Simulation summary

| compound | case | method | remark | result |
|---|---|---|---|---|
| amorphous InGaZnO4 with a low mass density of 5.24 g cm⁻³ | O atom (bonded to 3 In at 2.15 to 2.17 Å), pristine, quenched model 7 | HSE06 on r2SCAN geometries | such values missed their lab check; a learned potential made the glass | nuclear quadrupole coupling constant C_Q of ¹⁷O 5.27 MHz |
| electron-impact ion-pair formation from gas-phase WCl6 giving WCl5⁺ and Cl⁻ | - | B2GP-PLYP-D3(BJ)//ωB97X-D3(BJ) | not checked against measurements | thermochemical onset at 0 K 7.21 eV |
| RuCp2 adsorbed on bare AlN(10-10) | associative (non-dissociative) adsorption at 1.08 nm⁻² | r2SCAN+rVV10 | partly dissociated, with a bond stretched by over 18% | distortion energy of the surface on adsorption 0.98 eV; adsorbate contribution to the deformation energy 4.75 eV; adsorbate-surface interaction energy relative to the deformed fragments -7.08 eV; E_ads,nl (nonlocal dispersion part of the adsorption energy) -0.81 eV |
| β-Si3N4(0001) covered with NH2 (6.0 nm⁻²) and NH (6.0 nm⁻²) | band of the antisymmetric N-H stretch of weakly hydrogen-bonded NH2 bonded to Si (5 modes per cell) at the reacting site before the step N-H* + Hf(NEtMe)4 → N-Hf(NEtMe)3* + HNEtMe, computational cell 1.5 nm² in area | r2SCAN+rVV10 | - | average length of the stretching bonds 1.011 angstrom; Cartesian interatomic force constant along the bond 41.8 eV/Å²; length of the H···N hydrogen bond 2.24 angstrom |
| gas-phase dissociation Ga(tBu) → Ga + tBu | - | CCSD(T)//ωB97X-D3(BJ) | not checked against measurements | D_0 2.23 eV |
| hydroxylated m-ZrO2(-111), bridging OH coverage 4.5 nm⁻² | reaction O-H* + Hf(NMe2)4 → O-Hf(NMe2)3* + HNMe2 (Hf(NMe2)4 = tetrakis(dimethylamido)hafnium) at a full inhibitor layer of bis(dimethylamino)dimethylsilane (bound by SiMe2(NMe2)2 + H* → SiC4H12N* + C2H7N; 2.3 per nm²), less one molecule per cell,, 1.33 nm² periodic slab, gas held at 10 Pa | transition-state theory on rev-vdW-DF2//r2SCAN+rVV10 | not checked against measurements; with estimated vibrations | log10 of net reaction events per site per second at 150 °C, disregarding competing reactions 2.9; log10 of net reaction events per site per second at 250 °C, disregarding competing reactions 0.8; log10 of net reaction events per site per second at 350 °C, disregarding competing reactions -0.6 |
| amorphous In-Ga-Zn oxide (In:Ga:Zn = 3:1:1) | H atom (neighbours Zn at 1.69 Å (which has 3 O), In at 1.93 Å (5 O); nearest O at 2.77 and 2.81 Å) at an O vacancy holding two H (charge 0; as two H on metals; the missing O was bonded to 2 In and 2 Zn; nearest metals Zn at 1.9 Å, In at 2.2 Å, Zn at 2.5 Å, In at 2.5 Å and Zn at 3.0 Å) | DFT (r2SCAN) | such values missed their lab check, which had only other elements; a learned potential made the glass | ²H QCC (C_Q) 0.062 MHz; asymmetry parameter of the nuclear quadrupole interaction 0.22 |
| reaction NH* + O* → OH* + N* on NiSi(111) | - | non-spin-polarized r2SCAN+rVV10//rev-vdW-DF2 | the same calculation in rev-vdW-DF2 missed its lab check; these minima needn't be the lowest | forward barrier height from the neighboring reactant-side minimum to the saddle point 0.126 eV; transition-state energy relative to the local minimum just after it on the reaction path 0.299 eV |